DFT results

Task: estimate the r2SCAN+rVV10 shifted to the HSE06 gap result for C18H20Ag2N8 (P-1, triclinic).
Answer: n(0) 1.78, high-frequency dielectric constant ε∞ 3.16, refractive index at a wavelength of 589 nm 1.82, birefringence in the long-wavelength limit 0.269, birefringence (λ = 589 nm) 0.291 and reciprocal dispersive power 25